Computed values

According to r²SCAN + SOC, p-type carriers in bertrandite Be4Si2O7(OH)2 has a (PF/τ)_max (300 K) of 13 ×10¹⁰ W/(m K² s), a (PF/τ)_max (600 K) of 17 ×10¹⁰ W/(m K² s) and a (PF/τ)_max (900 K) of 18 ×10¹⁰ W/(m K² s).